When gaseous Ti(SH) (name: (sulfanyl)titanium) is calculated with CCSD(T)//ωB97X-D3(BJ) (remark: not checked against measurements; not a one-electron transition, so may not be a spectrum's first strong band), the VIE is 6.71 eV.
We ran PBE0-D3(BJ)//ωB97X-D3(BJ) on gaseous NsBu2 (name: di-sec-butylaminyl radical) (remark: not checked against measurements) and found that its VIE is 8.58 eV, its adiabatic ionization energy (rearranged cation) is 4.53 eV, its EA_vert is 0.42 eV and its E(neutral) − E(anion) at the anion's equilibrium geometry is 0.82 eV.
We ran PBE0-D3(BJ)//ωB97X-D3(BJ) on gaseous Si(OH)3(OEt) (name: ethoxytrihydroxysilane) (remark: not checked against measurements) and found that its VIE is 10.37 eV and its adiabatic ionisation potential (AIP) is 9.53 eV.
When gaseous SnO2 (name: tin dioxide) is calculated with B2GP-PLYP-D3(BJ)//ωB97X-D3(BJ) (remark: not checked against measurements), the VIE is 11.25 eV, the adiabatic ionisation potential (AIP) is 11.07 eV, the EA_vert is 1.29 eV, the adiabatic electron affinity Eea is 2.24 eV and the E(neutral) − E(anion) at the anion's equilibrium geometry is 3.69 eV.
We ran B2GP-PLYP-D3(BJ)//ωB97X-D3(BJ) on gaseous Nb(NMe2)3 (name: tris(dimethylamido)niobium) (remark: not checked against measurements) and found that its VIE is 5.68 eV and its adiabatic ionisation potential (AIP) is 4.87 eV.
When gaseous RuCl(CO) (name: carbonylchlororuthenium) is calculated with r2SCAN-D4//ωB97X-D3(BJ) (remark: not checked against measurements; a ground state's spin is unsure), the VIE is 9.29 eV, the adiabatic ionisation potential (AIP) is 8.51 eV, the EA_vert is 2.35 eV and the adiabatic electron affinity Eea is 2.58 eV.
When gaseous NiCl2(OH2) (name: aquadichloronickel) is calculated with B2GP-PLYP-D3(BJ)//ωB97X-D3(BJ) (remark: not checked against measurements; an electronic state is unsure), the VIE is 10.80 eV.
When gaseous SiMe2(NMe2) (name: (dimethylamido)dimethylsilicon) is calculated with r2SCAN-D4//ωB97X-D3(BJ) (remark: not checked against measurements), the VIE is 6.41 eV, the adiabatic ionisation potential (AIP) is 5.52 eV, the EA_vert is 0.05 eV, the adiabatic electron affinity Eea is 0.66 eV and the E(neutral) − E(anion) at the anion's equilibrium geometry is 1.43 eV.